Calculated properties

the gas-phase abstraction reaction of H atoms with Si(CH3)4 to give Si(CH2)(CH3)3 and H2 was studied in PBE0-D3(BJ)//ωB97X-D3(BJ), where its H(products) − H(reactants) at 298 K equals -3.6 kJ/mol. the gas-phase ligand-exchange reaction MoH(O)2Br + SiH4 → MoH2(O)2 + SiH3Br was studied in PBE0-D3(BJ)//ωB97X-D3(BJ) (remark: not checked against measurements), where its H(products) − H(reactants) at 298 K equals 71.7 kJ/mol. Within CCSD(T)//ωB97X-D3(BJ), the gas-phase conversion of WO(OH)3Cl to WO(OH)4 via protonolysis by H2O with release of HCl (remark: the same calculation in ωB97M-V missed its lab check on transition metals' reaction enthalpies) is found to have a H(products) − H(reactants) at 298 K of 24.3 kJ/mol. the gas-phase insertion Al(CH3CH(CH3)O)(CH3)2 + SiHCl → Al(CH3CH(CH3)O)(SiHClCH3)(CH3) was studied in ωB97M-V//ωB97X-D3(BJ), where its H(products) − H(reactants) at 298 K equals -179.0 kJ/mol, its ΔGr at 1 bar and 100 °C equals -107.7 kJ/mol, its ΔGr at 1 bar and 200 °C equals -88.1 kJ/mol, its ΔGr at 1 bar and 300 °C equals -68.6 kJ/mol and its ΔGr at 1 bar and 400 °C equals -49.1 kJ/mol. the gas-phase oxidative addition of Cl2 to PtCl2(CO) to form PtCl4(CO) was studied in CCSD(T)//ωB97X-D3(BJ) (remark: the same calculation in ωB97M-V missed its lab check on transition metals' reaction enthalpies), where its H(products) − H(reactants) at 298 K equals -53.1 kJ/mol. the gas-phase conversion of GeCl3I to GeCl2I2 via protonolysis by HI with release of HCl was studied in PW6B95-D3(BJ)//ωB97X-D3(BJ), where its H(products) − H(reactants) at 298 K equals -11.3 kJ/mol. the reaction AlH(CH3)2 + (CH3)2NNH2 → AlH(CH3N(CH3)NH)(CH3) + CH4 in the gas phase was studied in ωB97M-V//ωB97X-D3(BJ), where its H(products) − H(reactants) at 298 K equals -111.3 kJ/mol, its ΔGr at 1 bar and 100 °C equals -93.7 kJ/mol, its ΔGr at 1 bar and 200 °C equals -89.3 kJ/mol, its ΔGr at 1 bar and 300 °C equals -84.9 kJ/mol and its ΔGr at 1 bar and 400 °C equals -80.6 kJ/mol. Within CCSD(T)//ωB97X-D3(BJ), the gas-phase ligand exchange RhCl(CO)2 + GeH4 → RhH(CO)2 + GeH3Cl (remark: not checked against measurements) is found to have a H(products) − H(reactants) at 298 K of 21.2 kJ/mol. Within ωB97M-V//ωB97X-D3(BJ), the gas-phase ligand exchange Rh(Me-amd)(CO)2 + SiH2Cl2 → RhCl(CO)2 + SiH2ClN(C(CH3)(NCH3))(CH3) (Me-amd: N,N'-dimethylacetamidinate) (remark: not checked against measurements) is found to have a H(products) − H(reactants) at 298 K of 58.5 kJ/mol, a ΔGr at 1 bar and 100 °C of 51.0 kJ/mol, a ΔGr at 1 bar and 200 °C of 48.8 kJ/mol, a ΔGr at 1 bar and 300 °C of 46.6 kJ/mol and a ΔGr at 1 bar and 400 °C of 44.3 kJ/mol. Within CCSD(T)//ωB97X-D3(BJ), the gas-phase ligand-exchange reaction Si(CH3)2(OCH3)2 + Al(CH3)3 → Si(CH3)3(OCH3) + Al(CH3O)(CH3)2 (remark: not checked against measurements) is found to have a H(products) − H(reactants) at 298 K of -26.5 kJ/mol. the gas-phase abstraction Ti(N(CH3)2)2Cl2 + NH2 → Ti(CH3NCH2)(N(CH3)2)Cl2 + NH3 was studied in PBE0-D3(BJ)//ωB97X-D3(BJ) (remark: the same calculation in ωB97M-V missed its lab check on transition metals' reaction enthalpies), where its H(products) − H(reactants) at 298 K equals -110.5 kJ/mol. Within PW6B95-D3(BJ)//ωB97X-D3(BJ), the gas-phase ligand exchange Si(OCH3)4 + SiH3N(CH3)2 → Si(N(CH3)2)(OCH3)3 + SiH3OCH3 (remark: not checked against measurements) is found to have a H(products) − H(reactants) at 298 K of 5.1 kJ/mol. Within PW6B95-D3(BJ)//ωB97X-D3(BJ), the silyl-transfer reaction MoF5 + SiH2Cl2 → Mo(SiHCl2)F4 + HF in the gas phase (remark: not checked against measurements) is found to have a H(products) − H(reactants) at 298 K of 66.7 kJ/mol. Within ωB97M-V//ωB97X-D3(BJ), the gas-phase ligand-exchange reaction Nb(CH3)2F3 + Al(CH3)3 → Nb(CH3)3F2 + Al(CH3)2F (remark: not checked against measurements) is found to have a H(products) − H(reactants) at 298 K of -22.6 kJ/mol, a ΔGr at 1 bar and 100 °C of -25.3 kJ/mol, a ΔGr at 1 bar and 200 °C of -25.6 kJ/mol, a ΔGr at 1 bar and 300 °C of -25.8 kJ/mol and a ΔGr at 1 bar and 400 °C of -25.9 kJ/mol. the vapor-phase conversion of ZrCl4 to Zr((CH3)3CNH)Cl3 by protonolysis with (CH3)3CNH2 (byproduct HCl) was studied in r2SCAN-D4//ωB97X-D3(BJ) (remark: the same calculation in ωB97M-V missed its lab check on transition metals' reaction enthalpies), where its H(products) − H(reactants) at 298 K equals 63.6 kJ/mol. the gas-phase conversion of MoCl5 to Mo(CH3CH2O)Cl4 via protonolysis by CH3CH2OH with release of HCl was studied in PBE0-D3(BJ)//ωB97X-D3(BJ) (remark: the same calculation in ωB97M-V missed its lab check on transition metals' reaction enthalpies), where its H(products) − H(reactants) at 298 K equals -45.6 kJ/mol.